According to revTPSS, ReMo₃S₈ [Imm2] (remark: doubtful: it includes the strain energy of another functional's geometry) has a formation energy of -0.73 eV atom⁻¹.

At the GGA-PBEsol level, Ga₆PAs₅ [P3m1] shows a formation energy of -0.31 eV atom⁻¹.

According to GGA-PBEsol, Al₂Ni₃Mn [I4/mmm] (67% unlike-species pairs, I4/mmm ordering) has a formation energy of -0.48 eV atom⁻¹.

At the GGA-PBE level, La2CoNiSe6 [R-3] shows a formation energy of -1.03 eV atom⁻¹.

According to GGA-PBE, a two-dimensional (2D) nanosheet of WTaS₄ has a formation energy of -0.94 eV atom⁻¹.

According to AM05, AlNb₂C MAX phase [P6₃/mmc] (remark: doubtful: it includes the strain energy of another functional's geometry) has a formation energy of -0.60 eV atom⁻¹.

At the r²SCAN+D3(BJ) level, GaIn₃As₂Sb₂ [R3m] (remark: doubtful: it includes the strain energy of another functional's geometry) shows a formation energy of -0.25 eV atom⁻¹.

According to GGA-PBE, MoWTaN₃ [P3m1] has a formation energy of -0.50 eV atom⁻¹.

According to revTPSS, AlIn3O6 [R-3] (R3 order with 12% unlike pairs) (remark: doubtful: it includes the strain energy of another functional's geometry) has a formation energy of -1.90 eV atom⁻¹.

According to GGA-PBEsol, AlGa₂InSe₆ [Cm] has a formation energy of -0.53 eV atom⁻¹.

According to optB88-vdW, NbVCSi [R3m] has a formation energy of -0.39 eV atom⁻¹.

At the MACE-MPA-0 (machine-learned potential) level, MnCuSeTe [Cm] shows a formation energy of -0.18 eV atom⁻¹.

According to GGA-PBE, TiZnCu₂S₄ [I4̄2m] (remark: doubtful: it includes the strain energy of another functional's geometry) has a formation energy of -0.74 eV atom⁻¹.

According to GGA-PBE, TaWS₃Se [P3m1] (remark: doubtful: it includes the strain energy of another functional's geometry) has a formation energy of -0.87 eV atom⁻¹.

At the GGA-PBE level, V8Mn15B6 [Fm-3m] shows a formation energy of -0.24 eV atom⁻¹.

At the GGA-PBE level, Ti₂CrN₃ [P3̄m1] shows a formation energy of -1.30 eV atom⁻¹.